Calculated properties

| formula | space group | theory | result |
|---|---|---|---|
| LiBe(SO4)F | Cc | hybrid DFT (HSE06) | E_form -2.21 eV atom⁻¹ |
| Ta9W4Os3Se2 | P4mm, no. 99 | r2SCAN+rVV10 | E_form -0.32 eV atom⁻¹ |
| Al(OH)3 | P31m | r2SCAN+rVV10 | calculated bandgap 5.45 eV |
| Mn2AlN4 | Fd-3m, no. 227 | DFT (r2SCAN) | mass density 4.77 g/cc; decomposition energy ΔE_d (compound minus competing phases) 179 meV atom⁻¹; cohesive energy E_c 4.80 eV atom⁻¹; density of states at the Fermi level 0.05 per eV per atom |